First-principles data

Calculations on GeSc4Si3 in #8 with r2SCAN yield a mean Si–neighbor distance (2 nearest neighbors) of 2.461 Å and a mean Ge–neighbor distance (2 nearest neighbors) of 2.507 Å.